DFT results

[r²SCAN+rVV10] Lu2CdSe4 (Pnma, orthorhombic): calculated band gap = 2.20 eV
[r2SCAN meta-GGA] BaCu4Se3 (P4/mmm): calculated band gap = 0.30 eV
[DFT (PBEsol)] V4SiSb2 (I4/mcm, tetragonal): calculated band gap = 0.00 eV
[DD-RSH-CAM with spin-orbit coupling] Sr3SiO5 (I4/mcm): calculated band gap = 7.26 eV
[G0W0 with spin-orbit coupling] GeSe (R-3m, rhombohedral): calculated band gap = 1.03 eV; vs measured: GeSe (orthorhombic distorted rocksalt, Pnma): band gap = 1.1 eV
[HSE06+D3] chalcopyrite AgGaS2: calculated band gap = 2.36 eV; vs measured: band gap = 2.55 eV (chalcopyrite)
[HSE06 hybrid DFT] DyCu31O48 (R3, rhombohedral) (remark: 4f levels left out): calculated band gap = 2.06 eV
[DD-r²SCANH] Si33C31 (P-43m, cubic): calculated band gap = 1.98 eV